Computed values

When the antipolar Pbca phase of Hf₀.₅Zr₀.₅O₂ with 6.25% cation-site Al and 3.12% anion-site H substitution (unstressed, disorder represented by a single Hf₁₅Zr₁₅Al₂O₆₂H₂ quasirandom cell) is calculated with HSE06 on r2SCAN+rVV10 geometries (remark: not checked against measurements), the energy relative to the polar Pca21 phase is 9.2 meV per formula unit. When Ga-doped m-Hf₀.₂₅Zr₀.₇₅O₂ (P21/c), 12.5 cat% Ga, with 3.12% compensating O vacancies (unstressed, disorder represented by a single Zr₂₁Hf₇Ga₄O₆₂ quasirandom cell) is calculated with DFT (LDA) (remark: not checked against measurements; the polar phase is strongly distorted), the energy relative to the polar Pca21 phase is -36.4 meV per formula unit. When m-HfO₂ (space group P21/c) with substitutional Al at 3.12% of cation sites and H at 1.56% of anion sites (unstressed, disorder represented by a single Hf₃₁AlO₆₃H quasirandom cell) is calculated with DFT-r2SCAN (remark: not checked against measurements), the energy relative to the polar Pca21 phase is -56.7 meV per formula unit. We ran DFT-PBEsol on monoclinic P21/c ZrO₂ co-doped with Mg (3.12%) and Nb (6.25%) on the cation sublattice (unstressed, disorder represented by a single Zr₂₉Nb₂MgO₆₄ quasirandom cell) (remark: not checked against measurements) and found that its energy relative to the polar Pca21 phase is -50.7 meV per formula unit. We ran HSE06 on r2SCAN+rVV10 geometries on tetragonal P42/nmc ZrO₂ co-doped with V on 12.5% of cation sites and N on 6.25% of anion sites (unstressed, disorder represented by a single Zr₂₈V₄O₆₀N₄ quasirandom cell) (remark: the same calculation in r2SCAN+rVV10 missed its lab check; the polar phase is strongly distorted; a more distorted form of the stress-free polar phase is lower; the tetragonal cell is distorted, and is tetragonal only on average) and found that its energy relative to the polar Pca21 phase is -6.8 meV per formula unit. We ran HSE06 on r2SCAN+rVV10 geometries on P42/nmc tetragonal Hf₀.₅Zr₀.₅O₂, Tb on 6.25% of cation sites, compensating O vacancies on 1.56% of O sites (unstressed, disorder represented by a single Hf₁₅Zr₁₅Tb₂O₆₃ quasirandom cell) (remark: the same calculation in r2SCAN+rVV10 missed its lab check) and found that its energy relative to the polar Pca21 phase is 21.9 meV per formula unit. When orthorhombic antipolar Hf₀.₇₅Zr₀.₂₅O₂ (space group No. 61, Pbca) containing silicon on 3.12% of its cation sites (unstressed, disorder represented by a single Hf₂₃Zr₈SiO₆₄ quasirandom cell) is calculated with DFT (LDA) (remark: not checked against measurements), the energy relative to the polar Pca21 phase is -6.5 meV per formula unit. When antipolar orthorhombic (Pbca) Hf0.25Zr0.75O2 with Ca on 3.12% of the cation sites and compensating vacancies on 1.56% of the O sites (stress-free, one quasi-random Zr24Hf7CaO63 cell) is calculated with DFT (LDA) (remark: not checked against measurements), the energy relative to the polar Pca21 phase is -12.5 meV per formula unit. When scandium and phosphorus co-doped HfO₂, antipolar orthorhombic phase (Pbca), at 9.38% and 9.38% of cation sites, respectively (unstressed, disorder represented by a single Hf₂₆Sc₃P₃O₆₄ quasirandom cell) is calculated with DFT (LDA) (remark: not checked against measurements), the energy relative to the polar Pca21 phase is 12.5 meV per formula unit. We ran DFT (LDA) on antipolar orthorhombic (Pbca) Hf0.5Zr0.5O2 with Tm on 6.25% of the cation sites and compensating vacancies on 1.56% of the O sites (stress-free, one quasi-random Hf15Zr15Tm2O63 cell) (remark: not checked against measurements) and found that its energy relative to the polar Pca21 phase is -12.4 meV per formula unit. When antipolar orthorhombic ZrO₂ (Pbca) with 3.12% C substitution on the anion sublattice and 3.12% compensating vacancies on the O sublattice (σ = 0, Zr₃₂C₂O₆₀ supercell) is calculated with HSE06 on r2SCAN+rVV10 geometries (remark: not checked against measurements), the energy relative to the polar Pca21 phase is -1.7 meV per formula unit. When the monoclinic P21/c structure of HfO₂ doped with lanthanum on 12.5% of the cation sites, compensated by vacancies on 3.12% of the O sites, the dopants being clustered on neighbouring sites (σ = 0, Hf₂₈La₄O₆₂ supercell) is calculated with DFT-PBEsol (remark: not checked against measurements; the polar phase is strongly distorted), the energy relative to the polar Pca21 phase is -17.7 meV per formula unit.